ScCa2SbO6 (C2/m, No. 12) by r2SCAN meta-GGA => n-type DOS effective mass 0.65 m_0, conduction-band effective DOS at 300 K 1.3e+19 cm^-3, energy offset of the second conduction band from the first 1.51 eV, effective mass of a hole (m*_h) 2.1 m_0, density-of-states mass m_d* for holes 3.1 m_0, valence-band effective DOS at 300 K 1.4e+20 cm^-3
ordered GdI0.5Cl2.5 (Pm, No. 6) by r²SCAN+rVV10 => n-type DOS effective mass 24 m_0, conduction-band effective DOS at 300 K 2.9e+21 cm^-3, energy of the next same-spin conduction band above the lowest conduction band 0.02 eV, ΔE from CBM to opposite-spin CBM 0.62 eV, effective mass of a hole (m*_h) 1.4 m_0, density-of-states mass m_d* for holes 3.9 m_0
LaAl3B4O12 (R32, No. 155) by r2SCAN meta-GGA => n-type DOS effective mass 9.0 m_0, conduction-band effective DOS at 300 K 6.8e+20 cm^-3, energy offset of the second conduction band from the first 0.08 eV, effective mass of a hole (m*_h) 2.1 m_0, density-of-states mass m_d* for holes 2.0 m_0, valence-band effective DOS at 300 K 7e+19 cm^-3
Be2CdSe3 (Fdd2, No. 43) by r2SCAN meta-GGA => n-type DOS effective mass 0.23 m_0, conduction-band effective DOS at 300 K 2.8e+18 cm^-3, energy offset of the second conduction band from the first 0.07 eV, effective mass of a hole (m*_h) 0.73 m_0, density-of-states mass m_d* for holes 1.1 m_0, valence-band effective DOS at 300 K 2.9e+19 cm^-3